Calculated properties

Within GFN1-xTB (tight binding), Ge3Sn3Si2 (Cm) (+0.5% isotropic strain within the (001) plane) is found to have a total energy per atom referenced to zero strain of 0.343 meV atom⁻¹ and an average of the two in-plane principal stresses (tension taken as positive) of 0.417 GPa.
Within PET-OMat-S (machine-learned potential), Zr6Mo (R-3) is found to have an isotropic shear modulus μ (Hill approximation) of 10.62 GPa, a Young's modulus (Voigt–Reuss–Hill average) of 30.62 GPa, an elastic stiffness constant C11 of 115.4 GPa, an elastic stiffness constant C12 of 82.31 GPa, an elastic stiffness constant C13 of 66.81 GPa and an elastic stiffness constant C33 of 131.1 GPa.
V2MoC2 (Cmc21) was studied in MS-B86bl (remark: doubtful: it includes the strain energy of another functional's geometry), where its formation energy equals -0.4 eV/atom.
SrAuO2 (Cmmm) was studied in r²SCAN, where its unit-cell parameter a equals 7.461 Å, its b-axis length equals 9.959 Å, its c-axis length equals 3.362 Å and its ρ equals 8.418 g/cc.